DFT results

BiSbSe₂Te (R3m, #160), freestanding sheet, 3 layers | PBE+D3(BJ) | average nearest-neighbour interatomic distance 2.904 Å | z_max − z_min of the atomic positions 26.50 Å | average interlayer spacing 9.639 Å